Relaxed structures from a DFT study of interstitial H near the interface of Si2N2O on Si(001)

They can include metastable forms and reference structures, such as a clean host or a free molecule. Learned potentials proposed many of the starting structures, and made any amorphous part.

A periodic cell (H9N50O25Si161, charge -1), relaxed in r2SCAN:
245
Lattice="11.5491 0 0 0 11.5491 0 -0.0578 0.2343 28.0609" pbc="T T T"
O 7.337 7.54 0.124
N 11.356 0.257 0.163
N 3.61 3.419 0.252
Si 6.556 0.033 0.677
Si 9.476 3.904 0.743
Si 5.236 3.828 0.808
Si 1.415 0.372 0.882
Si 5.872 7.669 0.889
Si 1.366 7.784 0.911
Si 9.714 0.139 0.967
Si 10.478 7.82 0.998
Si 2.179 4.063 1.08
Si 1.913 9.837 2.027
Si 5.858 1.937 2.101
Si 9.615 5.884 2.084
Si 5.963 9.711 2.073
Si 5.568 5.771 2.229
Si 9.761 9.708 2.233
Si 9.555 2.08 2.278
Si 1.736 2.14 2.383
Si 1.945 5.994 2.357
Si 3.912 9.8 3.373
Si 3.857 1.973 3.476
Si 7.636 5.862 3.454
Si 7.647 2.026 3.611
Si 11.485 5.796 3.583
Si 7.785 9.657 3.552
Si 0.101 9.779 3.598
Si 11.417 2.084 3.723
Si 3.824 5.985 3.721
Si 3.843 0.093 4.87
Si 7.71 0.061 4.91
Si 3.842 3.925 4.874
Si 7.688 3.981 4.902
Si 7.693 7.747 4.91
Si -0.002 7.794 4.902
Si 3.86 7.952 4.93
Si -0.011 0.111 4.994
Si 11.493 3.979 5.047
Si 5.755 3.969 6.25
Si 1.943 0.103 6.289
Si 5.767 0.089 6.252
Si 9.599 0.079 6.321
Si 1.94 3.927 6.275
Si 9.557 3.968 6.336
Si 1.923 7.828 6.28
Si 5.776 7.837 6.297
Si 9.617 7.785 6.289
Si 5.769 2.037 7.605
Si 1.946 5.861 7.612
Si 5.744 5.873 7.635
Si 1.928 2.025 7.65
Si 9.591 2.023 7.661
Si 9.6 5.874 7.685
Si 1.903 9.736 7.661
Si 9.595 9.71 7.678
Si 5.769 9.754 7.663
Si -0.013 2.024 8.996
Si 3.855 2.046 8.991
Si 7.665 2.029 9.009
Si 0.019 5.829 8.983
Si 3.831 5.844 9.012
Si 7.66 5.86 9.023
Si -0.012 9.722 9.026
Si 3.837 9.739 9.021
Si 7.67 9.748 9.047
Si 0.012 7.748 10.324
Si 3.832 7.777 10.333
Si -0.014 0.12 10.369
Si 3.842 0.149 10.366
Si 7.667 0.141 10.406
Si 0 3.923 10.397
Si 3.824 3.927 10.414
Si 7.668 3.924 10.409
Si 7.653 7.789 10.355
Si 9.62 7.747 11.636
Si 9.618 0.124 11.73
Si 1.919 0.182 11.725
Si 5.728 7.744 11.706
Si 1.924 7.777 11.696
Si 5.733 0.144 11.771
Si 1.9 3.916 11.814
Si 5.74 3.898 11.79
Si 9.617 3.91 11.762
Si 9.627 9.671 12.949
Si 5.699 9.692 12.986
Si 1.91 9.759 12.956
Si 5.752 5.831 13.115
Si 1.926 5.887 13.116
Si 9.578 5.875 13.058
Si 9.659 1.997 13.18
Si 1.894 2.012 13.263
Si 5.725 2.025 13.255
Si 7.669 9.552 14.206
Si 3.776 9.708 14.342
Si 0.003 9.835 14.281
Si 11.495 5.999 14.389
Si 7.736 1.948 14.53
Si 3.856 5.812 14.51
Si 7.681 5.786 14.472
Si -0.03 2.048 14.692
Si 3.792 1.995 14.71
Si 7.657 11.374 15.596
Si 3.778 7.812 15.724
Si 7.596 7.758 15.735
Si -0.022 8.004 15.666
Si 0.002 4.195 15.849
Si 7.819 3.896 15.906
Si 3.795 11.449 15.915
Si 11.437 11.501 15.943
Si 3.81 4.012 16.085
Si 9.556 8.226 16.908
Si 5.844 10.696 16.897
Si 1.851 7.868 17.082
Si 5.649 8.178 17.072
Si 5.895 3.674 17.23
Si 9.362 11.122 17.169
Si 9.737 4.42 17.32
Si 1.801 4.643 17.326
Si 1.821 11.107 17.263
O 9.282 1.015 17.995
N 1.688 6.302 18.023
N 1.893 9.446 17.982
N 9.102 9.592 18.056
N 6.082 2.195 18.26
H 10.078 3.352 18.283
O 5.317 7.266 18.439
O 1.5 3.501 18.485
Si 9.766 6.579 18.457
N 1.925 0.658 18.608
N 6.307 4.697 18.625
Si 6.151 0.494 18.728
N 8.255 7.15 19.084
Si 1.725 2.204 19.425
Si 5.496 5.974 19.435
Si 8.846 1.457 19.484
Si 6.641 3.265 19.505
Si 8.301 8.843 19.484
N 11.018 7.038 19.632
N 4.855 11.201 19.601
Si 3.314 0.335 19.713
Si 1.113 6.549 19.679
Si 1.651 9.445 19.69
N 7.497 0.47 19.866
H 7.908 6.668 19.91
O 6.816 9.374 19.937
N 3.372 2.042 19.965
N 8.239 3.013 19.966
N 4.098 5.13 19.995
O 0.077 9.638 20.052
N 2.11 7.899 20.332
O 10.126 1.16 20.43
N 2.519 10.618 20.602
Si 4.112 3.404 20.669
Si 10.841 8.377 20.731
O 5.707 3.123 20.838
N 1.325 5.306 20.778
O 6.264 6.459 20.843
Si 5.508 9.995 20.753
N 0.798 2.486 20.93
N 9.224 8.77 20.946
Si 2.986 5.463 21.241
N 4.733 8.571 21.443
Si 7.494 0.317 21.586
Si 10.84 2.055 21.587
Si 8.425 3.252 21.689
O 10.037 3.484 21.782
Si 1.319 3.898 21.793
Si 3.078 8.114 21.807
N 3.038 3.869 21.867
N 6.027 11.118 21.981
H 7.685 4.425 22.13
Si 5.908 7.422 22.142
O -0.038 8.122 22.189
Si 2.414 10.761 22.279
N 8.716 10.957 22.321
N 8.041 1.748 22.476
N 3.044 6.569 22.514
Si 8.683 9.275 22.493
O 3.61 11.705 22.718
N 7.191 8.418 22.778
O 1.066 11.41 22.828
N 2.571 9.238 22.978
Si 5.132 0.314 23.213
N 10.748 1.406 23.202
N 5.15 2.033 23.326
Si 9.138 0.692 23.403
N 0.771 4.259 23.438
H 6.037 2.501 23.476
N 5.361 6.371 23.495
H 6.885 8.64 23.727
Si 11.075 8.026 23.754
Si 0.807 1.071 23.879
N 2.179 2.121 23.925
O 7.87 5.933 23.947
N 9.744 9.116 23.912
Si 3.753 5.961 23.997
N 10.464 6.469 23.968
Si 3.859 2.6 24.262
N 3.461 4.305 24.416
Si 11.274 5.077 24.447
Si 2.172 9.326 24.636
Si 1.867 3.664 24.662
Si 6.448 5.921 24.706
N 0.867 8.169 24.835
N 5.425 11.358 24.802
Si 9.156 5.892 24.876
H 1.732 10.652 24.938
N 8.551 11.537 24.891
N 9.845 4.32 25.057
H 5.247 10.415 25.12
Si 9.233 10.021 25.291
O 0.586 0.694 25.441
O 6.344 4.457 25.373
N 3.195 6.763 25.424
O 3.44 9.278 25.721
O 6.41 7.172 25.766
N 4.139 2.073 25.908
N 0.646 5.513 25.883
Si 1.499 6.956 25.888
Si 5.485 1.021 26.023
N 6.928 1.985 25.97
O 8.113 9.173 26.118
Si 8.26 1.005 26.32
N 9.821 1.718 26.296
N 1.631 3.222 26.328
O 8.865 6.643 26.289
O 10.443 10.476 26.291
Si 10.995 0.472 26.538
Si 9.717 3.397 26.485
Si 7.675 7.706 26.63
Si 3.542 7.938 26.656
Si 6.709 3.64 26.814
Si 2.995 2.461 27.112
Si 0.783 4.39 27.262
N 8.334 3.78 27.439
N 1.973 7.672 27.392
O 5.479 11.754 27.45
H 10.028 8.178 27.642
H 5.747 2.794 27.714
N 10.77 3.971 27.715
O 2.458 1.054 27.795
O 6.06 4.916 27.781
O 4.688 8.049 27.754
N 8.155 0.347 27.992

A periodic cell (H9N50O25Si161, charge +1), relaxed in r2SCAN:
245
Lattice="11.5491 0 0 0 11.5491 0 -0.0578 0.2343 28.0609" pbc="T T T"
O 7.355 7.487 0.095
N 11.326 0.223 0.162
N 3.493 3.342 0.371
Si 6.559 11.428 0.644
Si 9.48 3.91 0.713
Si 4.983 4.009 0.773
Si 5.895 7.674 0.842
Si 1.376 0.32 0.889
Si 1.36 7.767 0.897
Si 9.704 0.082 0.977
Si 10.475 7.805 0.98
Si 2.03 4.018 1.156
H 6.038 2.943 1.473
Si 1.896 9.801 2.035
Si 9.623 5.867 2.067
Si 5.968 9.643 2.117
Si 9.521 2.048 2.238
Si 5.571 5.804 2.217
Si 9.763 9.665 2.25
Si 5.831 1.595 2.251
Si 1.649 2.071 2.409
Si 1.902 5.985 2.366
Si 7.66 5.791 3.446
Si 3.891 9.76 3.379
Si 3.773 1.94 3.498
Si 11.459 5.774 3.604
Si 7.801 9.595 3.577
Si 0.095 9.742 3.618
Si 7.675 1.931 3.656
Si 11.345 2.036 3.749
Si 3.792 5.939 3.704
Si 3.84 0.046 4.888
Si 3.836 3.895 4.883
Si 7.665 3.919 4.907
Si 7.68 7.684 4.92
Si 11.531 7.763 4.922
Si 3.865 7.906 4.927
Si 11.517 0.067 5.015
Si 11.47 3.944 5.05
Si 7.722 11.527 4.958
Si 1.931 0.073 6.298
Si 5.762 0.051 6.271
Si 1.921 3.892 6.274
Si 5.744 3.931 6.263
Si 9.541 3.928 6.345
Si 9.605 7.737 6.305
Si 1.92 7.785 6.279
Si 5.769 7.795 6.307
Si 9.603 11.576 6.364
Si 5.764 2.002 7.619
Si 1.942 5.825 7.616
Si 5.736 5.837 7.647
Si 1.925 1.995 7.657
Si 9.583 1.988 7.676
Si 9.587 5.831 7.698
Si 1.903 9.698 7.66
Si 5.763 9.714 7.675
Si 9.583 9.657 7.703
Si -0.016 1.997 9.002
Si 3.849 2.018 9.001
Si 7.66 2.002 9.023
Si 0.014 5.794 8.987
Si 3.823 5.811 9.021
Si 7.651 5.829 9.036
Si -0.011 9.683 9.031
Si 3.83 9.708 9.029
Si 7.66 9.715 9.064
Si 0.012 7.714 10.329
Si 3.827 7.748 10.339
Si -0.015 0.09 10.368
Si 3.839 0.122 10.372
Si 7.662 0.114 10.415
Si -0.001 3.895 10.404
Si 3.82 3.9 10.424
Si 7.664 3.898 10.42
Si 7.646 7.759 10.367
Si 9.618 7.724 11.639
Si 9.617 0.103 11.732
Si 1.915 0.161 11.727
Si 5.723 7.72 11.715
Si 1.921 7.752 11.702
Si 5.729 0.125 11.779
Si 1.897 3.894 11.821
Si 5.737 3.878 11.798
Si 9.616 3.89 11.768
Si 9.628 9.652 12.949
Si 1.908 9.739 12.956
Si 5.698 9.673 12.99
Si 5.75 5.811 13.122
Si 1.926 5.867 13.121
Si 9.578 5.857 13.062
Si 9.66 1.979 13.182
Si 1.892 1.993 13.266
Si 5.723 2.007 13.261
Si 7.671 9.539 14.207
Si 3.775 9.697 14.341
Si 0.003 9.824 14.28
Si 11.495 5.989 14.392
Si 7.737 1.937 14.531
Si 3.855 5.798 14.515
Si 7.682 5.773 14.474
Si -0.03 2.038 14.694
Si 3.792 1.985 14.712
Si 7.663 11.365 15.594
Si 7.602 7.747 15.735
Si 3.78 7.803 15.721
Si -0.017 7.996 15.667
Si 7.825 3.886 15.908
Si 0.002 4.188 15.851
Si 3.8 11.442 15.91
Si 11.44 11.493 15.94
Si 3.808 4.002 16.09
Si 9.561 8.22 16.907
Si 5.849 10.691 16.893
Si 1.858 7.868 17.081
Si 5.653 8.178 17.062
Si 5.898 3.672 17.226
Si 9.369 11.119 17.167
Si 9.741 4.415 17.326
Si 1.799 4.646 17.327
Si 1.828 11.108 17.253
O 9.292 1.01 17.999
N 1.691 6.306 18.028
N 1.908 9.449 17.977
N 9.105 9.588 18.052
N 6.087 2.197 18.262
H 10.085 3.346 18.288
O 5.319 7.272 18.433
O 1.489 3.512 18.494
Si 9.771 6.579 18.462
N 1.933 0.665 18.598
N 6.308 4.697 18.624
Si 6.159 0.499 18.72
N 8.26 7.152 19.09
Si 1.727 2.208 19.415
Si 5.503 5.981 19.421
Si 8.853 1.464 19.481
Si 6.643 3.267 19.505
Si 8.299 8.847 19.474
N 11.021 7.047 19.643
N 4.859 11.217 19.6
Si 3.318 0.349 19.703
Si 1.115 6.558 19.679
Si 1.656 9.459 19.68
N 7.502 0.481 19.87
H 7.918 6.671 19.917
O 6.815 9.387 19.925
N 3.372 2.056 19.962
N 8.244 3.022 19.967
N 4.108 5.141 19.999
O 0.078 9.661 20.025
N 2.106 7.914 20.338
O 10.124 1.171 20.445
N 2.52 10.635 20.601
Si 4.118 3.417 20.659
Si 10.847 8.405 20.715
Si 5.511 10.013 20.739
O 5.71 3.123 20.846
N 1.338 5.316 20.784
O 6.272 6.477 20.83
N 0.81 2.488 20.939
N 9.227 8.787 20.941
Si 2.998 5.476 21.244
N 4.724 8.595 21.43
Si 7.494 0.34 21.584
Si 10.847 2.072 21.588
Si 8.434 3.272 21.68
O 10.047 3.5 21.789
Si 1.341 3.904 21.779
Si 3.072 8.134 21.803
N 3.059 3.88 21.879
N 6.027 11.137 21.984
H 7.693 4.444 22.127
Si 5.907 7.461 22.098
O -0.021 8.2 22.183
Si 2.418 10.784 22.272
N 8.713 10.981 22.335
N 8.036 1.776 22.487
N 3.048 6.586 22.52
Si 8.682 9.297 22.475
N 7.158 8.495 22.739
O 3.607 11.734 22.724
O 1.07 11.426 22.841
N 2.587 9.265 22.984
Si 5.131 0.322 23.212
N 10.75 1.428 23.216
Si 9.135 0.721 23.4
N 5.176 2.032 23.392
H 6.048 2.542 23.381
N 0.806 4.259 23.437
N 5.379 6.394 23.459
H 6.743 8.888 23.586
Si 11.099 8.078 23.739
Si 0.809 1.088 23.886
O 7.953 6.092 23.854
N 10.537 6.499 23.933
N 9.731 9.125 23.913
N 2.201 2.123 23.967
Si 3.774 5.979 23.985
Si 3.875 2.611 24.289
N 3.498 4.318 24.448
Si 11.313 5.099 24.418
Si 6.531 5.969 24.589
Si 2.186 9.369 24.635
Si 1.891 3.68 24.664
Si 9.211 5.954 24.815
N 0.876 8.22 24.846
N 5.395 11.348 24.814
N 8.514 11.569 24.9
N 9.863 4.357 25.013
H 1.77 10.702 24.952
H 5.186 10.406 25.118
O 6.578 4.448 25.167
Si 9.197 10.034 25.271
N 3.208 6.785 25.412
O 0.561 0.726 25.455
O 3.449 9.307 25.732
O 6.429 7.077 25.79
N 0.661 5.536 25.878
Si 1.507 6.985 25.87
N 4.126 2.081 25.971
Si 5.406 0.966 26.062
O 8.062 9.19 26.098
N 6.849 1.95 26.155
O 8.921 6.688 26.24
N 9.78 1.742 26.332
N 1.631 3.247 26.341
O 10.4 10.492 26.281
Si 8.25 0.976 26.356
Si 9.746 3.437 26.439
Si 10.968 0.478 26.535
Si 6.875 3.627 26.553
Si 7.697 7.701 26.591
Si 3.545 7.954 26.639
Si 2.931 2.424 27.128
Si 0.78 4.422 27.252
N 8.346 3.888 27.362
N 1.99 7.671 27.39
O 5.754 4.305 27.484
O 5.438 11.652 27.461
H 10.014 8.19 27.631
N 10.772 3.981 27.694
O 4.712 8.043 27.724
O 2.414 1.021 27.805
N 8.14 0.265 27.993

A periodic cell (H9N50O25Si161, net moment 1 μB), relaxed in r2SCAN:
245
Lattice="11.5491 0 0 0 11.5491 0 -0.0578 0.2343 28.0609" pbc="T T T"
O 7.364 7.481 0.097
N 11.316 0.234 0.175
N 3.471 3.339 0.361
Si 9.186 3.945 0.734
Si 6.53 11.492 0.671
Si 1.369 0.335 0.899
Si 5.092 3.698 0.891
Si 5.904 7.622 0.863
Si 1.371 7.766 0.914
Si 9.693 0.12 0.993
Si 10.489 7.805 1.017
Si 2.04 4.024 1.133
H 7.77 4.087 1.416
Si 1.904 9.807 2.05
Si 5.819 1.825 2.109
Si 9.696 5.853 2.102
Si 5.97 9.642 2.106
Si 9.552 2.1 2.243
Si 5.64 5.693 2.179
Si 9.763 9.681 2.257
Si 1.678 2.09 2.426
Si 1.942 5.982 2.371
Si 7.696 5.833 3.431
Si 3.908 9.761 3.381
Si 3.818 1.912 3.483
Si 7.65 1.986 3.576
Si 11.507 5.81 3.622
Si 7.795 9.624 3.577
Si 0.099 9.758 3.624
Si 11.363 2.035 3.745
Si 3.865 5.929 3.666
Si 3.843 0.047 4.894
Si 7.706 0.041 4.917
Si 3.846 3.887 4.865
Si 7.684 3.949 4.88
Si 7.703 7.702 4.922
Si 0.01 7.782 4.945
Si 3.883 7.891 4.913
Si 11.528 0.082 5.029
Si 11.495 3.955 5.048
Si 5.762 3.938 6.241
Si 1.943 0.074 6.307
Si 5.769 0.066 6.264
Si 9.588 0.052 6.339
Si 1.944 3.896 6.27
Si 9.552 3.938 6.326
Si 1.95 7.798 6.285
Si 5.786 7.81 6.299
Si 9.62 7.764 6.306
Si 5.772 2.017 7.612
Si 1.95 5.831 7.613
Si 5.747 5.845 7.632
Si 1.938 2.002 7.657
Si 9.593 2.003 7.667
Si 9.599 5.844 7.686
Si 1.923 9.705 7.671
Si 5.774 9.727 7.67
Si 9.592 9.685 7.694
Si -0.007 2.006 8.996
Si 3.862 2.028 8.999
Si 7.668 2.012 9.015
Si 0.021 5.802 8.981
Si 3.836 5.82 9.013
Si 7.66 5.835 9.024
Si -0.003 9.697 9.025
Si 3.848 9.723 9.033
Si 7.67 9.726 9.058
Si 0.015 7.725 10.321
Si 3.838 7.757 10.334
Si -0.005 0.1 10.366
Si 3.85 0.133 10.374
Si 7.671 0.124 10.409
Si 0.005 3.903 10.398
Si 3.828 3.909 10.419
Si 7.671 3.907 10.414
Si 7.656 7.767 10.357
Si 9.624 7.73 11.637
Si 9.625 0.11 11.729
Si 1.924 0.17 11.727
Si 5.733 7.725 11.711
Si 1.927 7.761 11.694
Si 5.74 0.133 11.779
Si 1.904 3.903 11.816
Si 5.745 3.885 11.795
Si 9.622 3.896 11.764
Si 9.633 9.658 12.946
Si 1.913 9.745 12.952
Si 5.706 9.678 12.988
Si 5.758 5.817 13.12
Si 1.93 5.875 13.116
Si 9.582 5.862 13.059
Si 9.664 1.986 13.179
Si 1.898 2.002 13.264
Si 5.73 2.014 13.26
Si 7.678 9.542 14.21
Si 3.779 9.7 14.34
Si 0.008 9.828 14.282
Si 11.5 5.994 14.391
Si 7.743 1.941 14.534
Si 3.858 5.805 14.513
Si 7.687 5.776 14.476
Si -0.025 2.044 14.695
Si 3.796 1.991 14.713
Si 7.663 11.368 15.595
Si 7.605 7.749 15.738
Si 3.781 7.806 15.721
Si -0.018 8 15.668
Si 7.826 3.889 15.911
Si 0.003 4.193 15.851
Si 3.802 11.445 15.91
Si 11.441 11.498 15.941
Si 3.811 4.008 16.09
Si 9.563 8.221 16.916
Si 5.849 10.694 16.899
Si 1.857 7.868 17.086
Si 5.653 8.176 17.067
Si 5.898 3.672 17.233
Si 9.367 11.119 17.174
Si 9.742 4.419 17.33
Si 1.8 4.648 17.332
Si 1.828 11.108 17.261
O 9.284 1.008 18.003
N 1.688 6.307 18.031
N 1.906 9.447 17.978
N 9.103 9.59 18.055
N 6.085 2.195 18.262
H 10.089 3.346 18.286
O 5.32 7.265 18.432
O 1.492 3.505 18.488
Si 9.772 6.581 18.474
N 1.93 0.663 18.602
N 6.311 4.695 18.628
Si 6.153 0.498 18.731
N 8.259 7.154 19.092
Si 1.726 2.208 19.423
Si 5.502 5.977 19.43
Si 8.85 1.457 19.491
Si 6.645 3.264 19.509
Si 8.298 8.848 19.486
N 4.853 11.21 19.602
Si 3.312 0.343 19.716
Si 1.116 6.553 19.691
N 11.019 7.041 19.654
Si 1.65 9.454 19.685
N 7.495 0.479 19.877
H 7.911 6.673 19.917
O 6.813 9.387 19.93
N 3.373 2.053 19.96
N 8.245 3.017 19.967
N 4.109 5.136 20.002
O 0.069 9.651 20.015
N 2.103 7.912 20.341
O 10.127 1.164 20.443
N 2.507 10.629 20.604
Si 4.12 3.409 20.669
Si 10.845 8.403 20.728
O 5.712 3.116 20.845
N 1.341 5.302 20.779
O 6.273 6.478 20.833
Si 5.508 10.01 20.752
N 0.809 2.483 20.938
N 9.225 8.785 20.949
Si 2.997 5.468 21.249
N 4.723 8.588 21.429
Si 7.484 0.339 21.597
Si 10.846 2.063 21.594
Si 8.433 3.267 21.687
O 10.045 3.492 21.78
Si 1.342 3.893 21.793
Si 3.071 8.129 21.814
N 3.061 3.873 21.882
N 6.016 11.138 21.99
H 7.694 4.444 22.119
Si 5.903 7.454 22.112
O -0.018 8.213 22.191
Si 2.406 10.779 22.281
N 8.707 10.979 22.335
N 8.031 1.772 22.489
N 3.038 6.58 22.521
Si 8.681 9.296 22.49
O 3.593 0.203 22.685
N 7.162 8.479 22.751
O 1.06 11.417 22.85
N 2.598 9.263 22.994
Si 5.107 0.327 23.215
N 10.742 1.42 23.216
Si 9.128 0.714 23.413
N 5.144 2.037 23.39
N 0.802 4.262 23.426
H 6.022 2.534 23.457
N 5.363 6.399 23.462
H 6.776 8.825 23.632
Si 11.095 8.079 23.752
Si 0.797 1.08 23.9
O 7.929 6.038 23.869
N 10.52 6.505 23.919
N 9.731 9.132 23.919
N 2.17 2.13 23.972
Si 3.759 5.971 23.998
Si 3.843 2.607 24.309
Si 11.309 5.107 24.402
N 3.466 4.315 24.458
Si 6.502 5.942 24.6
Si 1.855 3.688 24.7
Si 2.193 9.357 24.652
Si 9.205 5.932 24.813
N 5.346 11.329 24.807
N 0.876 8.214 24.852
N 8.502 11.559 24.901
N 9.877 4.346 24.978
H 1.789 10.697 24.953
O 6.445 4.418 25.14
H 5.135 10.384 25.099
Si 9.187 10.03 25.287
N 3.203 6.787 25.413
O 0.547 0.688 25.456
O 6.43 7.054 25.796
O 3.452 9.294 25.751
N 0.672 5.512 25.858
Si 1.505 6.97 25.881
N 4.09 2.061 25.975
Si 5.371 0.941 26.069
N 6.815 1.911 26.108
O 8.045 9.179 26.09
O 8.933 6.697 26.224
N 9.775 1.737 26.315
O 10.381 10.488 26.305
Si 8.236 0.986 26.359
N 1.575 3.224 26.36
Si 9.739 3.446 26.429
Si 10.952 0.479 26.547
Si 6.808 3.59 26.515
Si 7.697 7.686 26.596
Si 3.547 7.937 26.659
Si 2.906 2.435 27.15
N 8.303 3.886 27.211
Si 0.693 4.398 27.282
N 1.985 7.664 27.398
O 5.721 4.187 27.517
O 5.424 11.636 27.468
N 10.674 4.027 27.718
O 4.714 8.016 27.741
H 10.026 8.172 27.665
O 2.399 1.006 27.804
N 8.128 0.302 28.013

A periodic cell (H9N50O25Si161, net moment 1 μB), relaxed in r2SCAN:
245
Lattice="11.5491 0 0 0 11.5491 0 -0.0578 0.2343 28.0609" pbc="T T T"
O 7.374 7.539 0.091
N 11.287 0.221 0.167
N 3.379 3.112 0.232
Si 9.471 3.933 0.729
Si 6.531 11.474 0.674
Si 4.933 3.404 0.844
Si 1.347 0.264 0.872
Si 1.387 7.736 0.913
Si 5.928 7.692 0.874
Si 9.674 0.099 0.984
Si 10.504 7.814 0.998
Si 2.066 3.946 1.084
H 4.729 4.556 1.79
Si 1.901 9.777 2.049
Si 5.816 1.732 2.139
Si 9.684 5.883 2.102
Si 5.97 9.67 2.106
Si 9.526 2.072 2.243
Si 2.008 5.932 2.324
Si 9.765 9.68 2.256
Si 1.675 2.038 2.385
Si 5.806 6.016 2.429
Si 3.905 9.766 3.386
Si 3.803 1.907 3.497
Si 7.636 2.03 3.591
Si 0.009 5.771 3.591
Si 7.807 5.914 3.574
Si 7.801 9.641 3.581
Si 0.101 9.747 3.625
Si 11.37 2.035 3.731
Si 3.879 5.965 3.717
Si 3.834 0.045 4.902
Si 7.714 0.065 4.911
Si 3.874 3.891 4.859
Si 7.711 3.968 4.92
Si 0.023 7.767 4.926
Si 3.878 7.923 4.944
Si 11.525 0.079 5.017
Si 11.513 3.943 5.04
Si 7.758 7.781 5.005
Si 1.935 0.08 6.309
Si 5.774 0.074 6.261
Si 9.595 0.064 6.343
Si 1.964 3.905 6.264
Si 9.585 3.946 6.347
Si 5.772 3.952 6.257
Si 1.944 7.809 6.3
Si 5.794 7.821 6.318
Si 9.673 7.793 6.354
Si 5.785 2.023 7.614
Si 1.961 5.835 7.615
Si 5.756 5.855 7.647
Si 1.948 2.012 7.654
Si 9.611 2.01 7.678
Si 9.618 5.854 7.701
Si 1.915 9.718 7.681
Si 5.784 9.742 7.677
Si 9.622 9.713 7.722
Si 0.009 2.014 9.006
Si 3.871 2.034 8.999
Si 7.681 2.017 9.018
Si 0.037 5.81 8.993
Si 3.842 5.827 9.02
Si 7.674 5.843 9.032
Si 3.852 9.731 9.034
Si 0.012 9.721 9.058
Si 7.683 9.734 9.065
Si 0.025 7.733 10.331
Si 3.843 7.764 10.337
Si 0.012 0.119 10.388
Si 3.858 0.141 10.377
Si 7.682 0.131 10.415
Si 0.016 3.911 10.408
Si 3.836 3.914 10.423
Si 7.681 3.911 10.418
Si 7.664 7.773 10.363
Si 9.632 7.734 11.64
Si 9.634 0.119 11.736
Si 1.939 0.18 11.74
Si 5.739 7.731 11.711
Si 1.936 7.768 11.701
Si 5.749 0.138 11.78
Si 1.914 3.907 11.823
Si 5.753 3.889 11.797
Si 9.631 3.901 11.769
Si 9.64 9.662 12.948
Si 5.71 9.682 12.987
Si 1.921 9.751 12.959
Si 5.764 5.822 13.119
Si 1.937 5.881 13.119
Si 9.589 5.866 13.063
Si 9.672 1.991 13.186
Si 1.908 2.009 13.274
Si 5.737 2.019 13.262
Si 7.681 9.543 14.203
Si 3.787 9.703 14.341
Si 0.013 9.831 14.281
Si 11.507 5.997 14.392
Si 7.749 1.943 14.533
Si 3.866 5.808 14.51
Si 7.693 5.778 14.475
Si -0.018 2.046 14.698
Si 3.805 1.993 14.715
Si 7.668 11.367 15.589
Si 3.788 7.808 15.721
Si 7.609 7.751 15.734
Si -0.011 8.003 15.668
Si 7.832 3.89 15.91
Si 0.009 4.195 15.852
Si 3.806 11.446 15.911
Si 11.446 11.497 15.943
Si 3.815 4.012 16.084
Si 9.566 8.223 16.908
Si 5.854 10.69 16.887
Si 1.863 7.87 17.08
Si 5.659 8.177 17.064
Si 5.898 3.675 17.22
Si 9.37 11.119 17.163
Si 9.747 4.419 17.328
Si 1.807 4.647 17.324
Si 1.832 11.103 17.256
O 9.279 1.014 17.988
N 1.693 6.307 18.025
N 1.914 9.446 17.982
N 9.108 9.592 18.053
N 6.075 2.195 18.254
H 10.094 3.351 18.29
O 5.321 7.269 18.434
O 1.506 3.501 18.482
Si 9.773 6.583 18.463
N 1.928 0.651 18.606
N 6.306 4.695 18.62
Si 6.149 0.494 18.712
N 8.262 7.154 19.089
Si 1.727 2.199 19.411
Si 5.5 5.975 19.422
Si 8.839 1.459 19.472
Si 6.634 3.263 19.497
Si 8.302 8.849 19.476
N 11.022 7.053 19.642
N 4.853 11.201 19.587
Si 3.315 0.336 19.709
Si 1.114 6.559 19.674
Si 1.661 9.454 19.687
N 7.49 0.476 19.861
H 7.913 6.673 19.913
O 6.816 9.379 19.928
N 3.371 2.042 19.963
N 8.235 3.017 19.953
N 4.104 5.133 19.993
O 0.083 9.66 20.03
N 2.107 7.908 20.34
O 10.111 1.16 20.429
N 2.528 10.623 20.614
Si 4.112 3.407 20.657
Si 10.849 8.407 20.723
Si 5.503 9.997 20.735
O 5.705 3.119 20.839
N 1.331 5.308 20.764
O 6.271 6.462 20.832
N 0.794 2.484 20.916
N 9.229 8.793 20.942
Si 2.988 5.465 21.234
N 4.726 8.573 21.428
Si 7.475 0.334 21.577
Si 10.833 2.064 21.569
Si 8.42 3.268 21.668
O 10.033 3.493 21.769
Si 1.321 3.898 21.763
Si 3.075 8.115 21.81
N 3.04 3.869 21.864
N 6.009 11.126 21.971
H 7.686 4.444 22.112
Si 5.905 7.437 22.11
O -0.023 8.197 22.19
Si 2.413 10.758 22.29
N 8.689 10.978 22.333
N 8.017 1.773 22.471
N 3.041 6.565 22.516
Si 8.677 9.294 22.479
N 7.17 8.457 22.751
O 1.046 11.382 22.833
O 3.595 11.705 22.766
N 2.597 9.239 22.995
Si 5.131 0.305 23.216
N 10.73 1.416 23.188
Si 9.114 0.723 23.393
N 5.143 2.02 23.357
H 6.012 2.536 23.39
N 0.768 4.263 23.402
N 5.364 6.372 23.469
H 6.799 8.777 23.647
Si 11.097 8.087 23.752
Si 0.772 1.056 23.864
N 2.147 2.107 23.908
O 7.914 6.031 23.887
N 10.512 6.513 23.939
N 9.732 9.143 23.912
Si 3.755 5.947 23.989
Si 3.823 2.571 24.253
N 3.452 4.283 24.433
Si 11.294 5.105 24.404
Si 1.837 3.655 24.631
Si 6.494 5.971 24.636
Si 2.218 9.349 24.656
Si 9.192 5.954 24.828
N 5.45 11.337 24.805
N 0.881 8.219 24.852
N 8.509 11.594 24.898
N 9.851 4.364 25.015
H 1.833 10.699 24.954
H 5.324 10.378 25.1
O 6.47 4.492 25.293
Si 9.185 10.056 25.268
O 0.512 0.671 25.419
N 3.208 6.761 25.412
N 0.676 5.514 25.846
O 6.413 7.138 25.778
O 3.48 9.267 25.752
N 4.046 1.98 25.902
Si 1.51 6.973 25.871
Si 5.389 0.951 26.061
O 8.037 9.217 26.069
N 6.816 1.968 26.162
O 8.904 6.714 26.236
N 9.765 1.757 26.335
N 1.514 3.162 26.269
O 10.371 10.491 26.298
Si 8.227 1 26.367
Si 9.726 3.453 26.449
Si 10.942 0.479 26.539
Si 6.825 3.633 26.647
Si 7.687 7.735 26.59
Si 3.56 7.91 26.663
Si 2.804 2.276 27.03
Si 0.768 4.389 27.221
N 8.335 3.905 27.375
N 1.988 7.654 27.388
O 5.419 11.657 27.468
H 10.044 8.174 27.645
O 2.302 0.856 27.681
N 10.751 4.02 27.691
O 5.741 4.212 27.677
O 4.701 7.952 27.779
N 8.119 0.291 27.998
